Computed values

1. tetragonal Cd4ZnS5 [I-4m2, No. 119]: PBEsol lowest optical phonon at the zone centre (negative if imaginary) 42.38 cm⁻¹
2. tetragonal Zr3GeO8 [I-42m, No. 121]: r2SCAN lowest optical phonon at the zone centre (negative if imaginary) 133.5 cm⁻¹, mean electronic relative permittivity 4.784, long-wavelength refractive index (mean over directions) 2.187, birefringence (extraordinary less ordinary index) -0.086
3. rhombohedral La2ZnHfO6 [R-3, No. 148], at the lattice parameters of La2ZnPtO6: r2SCAN lowest optical phonon at the zone centre (negative if imaginary) 21.32 cm⁻¹, mean electronic relative permittivity 4.681, long-wavelength refractive index (mean over directions) 2.163, birefringence (extraordinary less ordinary index) -0.115
4. monoclinic In3GaTe2SeS [Cm, No. 8], [001]–[010] shear strain: +6.75%: HSE06+D3(BJ) lowest optical phonon at the zone centre (negative if imaginary) 39.78 cm⁻¹
5. CaSn2 [P-3m1], +4.5% uniaxial strain along [11-20]: PET-OMat-S (machine-learned potential) lowest optical phonon at the zone centre (negative if imaginary) 115.0 cm⁻¹
6. Sc2InGaN4 [Pm], on the lattice of Sc2InAlN4: PBEsol lowest optical phonon at the zone centre (negative if imaginary) 99.55 cm⁻¹
7. A15 V3Au [Pm-3n], +2.4% biaxial strain in the (001) plane, other dimensions held: r2SCAN lowest optical phonon at the zone centre (negative if imaginary) 72.58 cm⁻¹
8. Cd3SnS3Se [R3m]: r2SCAN lowest optical phonon at the zone centre (negative if imaginary) 47.96 cm⁻¹